Q: What does PET-OMAD-S (machine-learned potential) give for B3N2As (space group #156) (at 4 GPa)?
A: The volume per atom is 8.1 A^3/atom.